Computed values

Q: What does MS0 give for a Mn_Hf center in HfSrO3 in Pnma, orthorhombic (1 in every 8 substituted)?
A: The total magnetic moment per cell is 3 μB and the maximum local spin moment is 2.726 μB.

Task: estimate the DFT-LDA result for SnMo2Se6 in Cm, monoclinic.
Answer: D(E) averaged from about 0.4 eV below to about 0.4 eV above E_F 0.332 states/eV per atom

Q: What does HSE12s give for a Te_S center (site 1 of 4) in 6R-TaS2 (1 in every 16 substituted) (remark: doubtful: the cells may differ in a second way, such as a distortion that only some of them made, so their differences needn't come from the stated change)?
A: The D(E) averaged from about 0.4 eV below to about 0.4 eV above E_F is 0.406 states/eV per atom.

Task: estimate the vdW-DF3-opt2 result for an In_Nb center in a sheet of NbTe2 (1 in every 12 substituted).
Answer: work function φ 5.24 eV

Task: estimate the DFT (PBEsol) result for a (001) surface slab of SnTa (~11 Å thick, outermost Sn replaced by Ge).
Answer: D(E) averaged from about 0.2 eV below to about 0.2 eV above E_F 0.519 states/eV per atom

Q: What does DFT (PBEsol) give for the (110) surface of MgZrRhIn in F-43m (4.6 Å film)?
A: The work function φ is 3.84 eV.

Q: What does HISS give for a Sc_Y center in AgYMg2 in Cmcm, orthorhombic (1 in every 8 substituted)?
A: The D(E) averaged from about 0.4 eV below to about 0.4 eV above E_F is 0.500 states/eV per atom.

Task: estimate the PBEsol+SOC result for the (110) surface of TiNbMnRu in F-43m (4.3 Å film).
Answer: D(E) averaged from about 0.2 eV below to about 0.2 eV above E_F 1.254 states/eV per atom, maximum local spin moment 2.789 μB and highest atom-resolved orbital moment m_L in absolute value 0.019 μB

Q: What does DFT (PBEsol) give for the Ru2CaC2(100) surface in I4/mmm, tetragonal (3.8 Å thick layer)?
A: The work function φ is 4.34 eV.

Task: estimate the HSE06 hybrid DFT result for a Cd_Li center in MgLiH3 in R-3, rhombohedral (1 in every 8 substituted) (remark: doubtful: it includes the strain energy of another functional's geometry).
Answer: energy of substitution 3.44 eV

Task: estimate the r2SCAN meta-GGA result for Hg3BeTe4 in P-43m, cubic.
Answer: ΔE_f -0.24 eV per atom

Task: estimate the r2SCAN meta-GGA result for the Bi5Sb7(010) surface in Cm, monoclinic (19.9 Å thick layer).
Answer: average nearest-neighbour interatomic distance 2.909 Å, film thickness t from the outermost nuclear positions 17.52 Å and minimum nearest-neighbour distance 2.815 Å

Task: estimate the r²SCAN+rVV10 result for the (001) surface of CuMnBiSe3 in P21/m (16.5 Å film) (remark: not the ground state).
Answer: net spin moment 0.83 μ_B/atom

Task: estimate the vdW-DF2 result for the Pd2Co3Fe(11-20) surface in P3m1, trigonal (7.8 Å thick layer).
Answer: net spin moment 1.43 μ_B/atom

Q: What does MS0 give for ZnCoRh2Sc4 in R-3m, rhombohedral?
A: The D(E) averaged from about 0.4 eV below to about 0.4 eV above E_F is 0.509 states/eV per atom.

Task: estimate the DFT (PBEsol) result for the VCoS3(100) surface in P21/m, monoclinic (11.6 Å thick layer).
Answer: work function φ 5.62 eV

Task: estimate the r2SCAN meta-GGA result for a V_Al× center (site 3 of 4) in Al8Mg3Ca in P3m1, trigonal (pure-element reservoirs, 36-atom supercell).
Answer: formation energy E_f 0.82 eV

Q: What does HSE12 give for the ordered In0.6Ga0.4Te(001) surface in I4/mmm, tetragonal (15.0 Å thick layer)?
A: The D(E) averaged from about 0.2 eV below to about 0.2 eV above E_F is 0.362 states/eV per atom.

Q: What does TM give for HgZn2Cd3O6 in C2/m, monoclinic (remark: doubtful: it includes the strain energy of another functional's geometry)?
A: The enthalpy of mixing ΔH_mix from the R-3m end members CdHgO2 and CdZnO2 is 27.97 meV/atom.

Q: What does DFT (PBEsol) give for V4InC2Sb in P-6m2?
A: The minimum optical phonon frequency ω_min at the Γ point (imaginary modes negative) is 74.78 1/cm.

Task: estimate the r2SCAN meta-GGA result for an ultrathin sheet of MoO2Cl2.
Answer: lattice parameter a 3.953 Å, b-axis length 7.766 Å and out-of-plane distance between the outermost atoms 4.466 Å

Task: estimate the DFT (PBEsol) result for a Zr_Sn× center in a sheet of SnTiZrS6 (supercell size: 36 atoms).
Answer: electron affinity 5.83 eV

Q: What does M08-HX give for a V_O× center (next to 2 Ga and 1 Ge) in Ga2Sc2GeO8 in C2/m, monoclinic (supercell size: 26 atoms)?
A: The theoretical largest eigenvalue gap in the neighborhood of the Fermi level is 5.271 eV and the theoretical E_gap (HOMO-LUMO) is 5.271 eV.

Q: What does DFT (PBEsol) give for the CoFe7(100) surface in I4/mmm, tetragonal (5.9 Å thick layer)?
A: The work function φ is 4.99 eV.

Task: estimate the SCAN+rVV10 result for the (100) surface of ZrMoGe in Pnma (14.0 Å film).
Answer: theoretical band gap 0.00 eV

Q: What does DFT (PBEsol) give for a Sn_Al center (5-fold site) in ordered BaIn2.5Al1.5 in C222, orthorhombic (1 in every 9 substituted)?
A: The D(E) averaged from about 0.4 eV below to about 0.4 eV above E_F is 0.319 states/eV per atom.

Q: What does r²SCAN+D3(BJ) give for a Sb_S center (site 3 of 3) in MoWS3Se in Pmc21, orthorhombic (1 in every 12 substituted)?
A: The energy of substitution is 2.75 eV.

Q: What does BEEF-vdW give for the GdSeO3Cl(010) surface in Pnma, orthorhombic (10.5 Å thick layer)?
A: The net spin moment is 1.17 μ_B/atom.

Q: What does r²SCAN+D3(BJ) give for Nb2Pt2S4TeSe3 in P1?
A: The mean atomic volume is 21.1 Å3/atom.

Task: estimate the MS-B86bl result for an O_N center (site 1 of 4) in Ti5Hf2N7 in R-3m, rhombohedral (O doping level: 14.3%).
Answer: D(E) averaged from about 0.4 eV below to about 0.4 eV above E_F 0.391 states/eV per atom

Task: estimate the DFT (PBEsol) result for AlNi6Mn in P4/mmm, tetragonal.
Answer: mean atomic volume 10.8 Å3/atom

Task: estimate the HSE06 hybrid DFT result for a Ge_Au center in L12 Cu3Au (1 in every 8 substituted) (remark: doubtful: it includes the strain energy of another functional's geometry).
Answer: energy of substitution 0.39 eV